DFT results

We ran transition-state theory on HSE06-D3(BJ)//r2SCAN+rVV10 with a CCSD(T) cluster correction on the etch step (*Si)GeHCl2 + HF(g) → *SiH + GeHCl2F(g) (HF breaking the last Ge-Si back bond) on H-covered Si(111) with one adatom bound to each topmost Si (1.15 nm² slab model) (remark: r2SCAN+rVV10 missed its lab check on barriers) and found that its decadic logarithm of the barrier-crossing frequency per vacant site in s⁻¹ from the gas at 1 Torr and 25 °C is -33.2, its decadic logarithm of the barrier-crossing frequency per vacant site in s⁻¹ from the gas at 1 Torr and 250 °C is -17.8, its decadic logarithm of the barrier-crossing frequency per vacant site in s⁻¹ from the gas at 1 Torr and 600 °C is -9.4, its log10 k (k in s⁻¹, reaction from the adsorbed state, 25 °C) is -27.1 and its log10 k (k in s⁻¹, reaction from the adsorbed state, 250 °C) is -10.5. We ran transition-state theory on HSE06-D3(BJ)//r2SCAN+rVV10 on the reaction O-SiMe3* + O → O-SiMe2(CH2)* + OH (hydrogen abstraction by a radical; following O-H* + SiMe3(NMe2) → O-SiMe3* + HNMe2; the grafted Si is bonded to one O of the surface) on low-cristobalite SiO2(101) with 4.9 single silanol groups per square nanometre (lateral cell area of 1.63 nm²) (remark: not checked against measurements) and found that its log10 of the number of barrier crossings per second per free site from the gas at 1 Torr, 100 °C is 4.3, its log10 of the number of barrier crossings per second per free site from the gas at 1 Torr, 200 °C is 4.4, its log10 of the number of barrier crossings per second per free site from the gas at 1 Torr, 300 °C is 4.6 and its log10 of the number of barrier crossings per second per free site from the gas at 1 Torr, 400 °C is 4.6.